Relaxed structures from a DFT study of the gas-phase oxidative addition Rh(EtCp)(CO) + CH3OH → RhH(CH3O)(EtCp)(CO)

They can include metastable forms and fragments. Learned potentials proposed many of the starting structures.

A free molecule (9 C, 13 H, 2 O and 1 Rh atoms, singlet), relaxed in ωB97X-D3(BJ):
25
pbc="F F F"
Rh -0.183 0.156 -1.153
C -0.503 -0.75 2.655
H -0.743 -1.822 2.744
H -0.454 -0.336 3.673
H -1.324 -0.246 2.123
C 0.814 -0.521 1.92
H 1.023 0.56 1.876
H 1.652 -0.995 2.46
C 0.821 -1.027 0.507
C -0.12 -1.883 -0.108
H -0.972 -2.354 0.377
C 0.227 -1.998 -1.506
H -0.299 -2.6 -2.247
C 1.42 -1.258 -1.731
H 1.948 -1.167 -2.679
C 1.767 -0.613 -0.503
H 2.624 0.037 -0.333
C -0.635 2.957 -0.352
H -1.565 3.041 -0.955
H -0.747 3.64 0.512
H 0.195 3.343 -0.98
O -0.406 1.668 0.131
C -1.885 0.412 -1.882
O -2.918 0.564 -2.338
H 0.264 1.191 -2.207

The reactants' complex (9 C, 13 H, 2 O and 1 Rh atoms, singlet), relaxed in ωB97X-D3(BJ):
25
pbc="F F F"
Rh 0.468 0.537 -0.376
C -2.445 -0.875 1.604
H -2.637 -0.287 0.693
H -2.407 -1.937 1.315
H -3.304 -0.747 2.282
C -1.15 -0.434 2.281
H -0.992 -1.035 3.195
H -1.238 0.613 2.615
C 0.084 -0.558 1.423
C 0.347 -1.59 0.442
H -0.36 -2.337 0.086
C 1.658 -1.386 -0.025
H 2.149 -1.949 -0.82
C 2.279 -0.334 0.757
H 3.304 0.018 0.642
C 1.334 0.138 1.679
H 1.481 0.918 2.425
C -0.992 1.634 -0.487
O -1.916 2.325 -0.562
C 0.53 1.023 -3.457
H 1.076 1.373 -4.348
H 0.363 -0.059 -3.526
H -0.445 1.53 -3.382
O 1.317 1.238 -2.278
H 1.495 2.18 -2.18
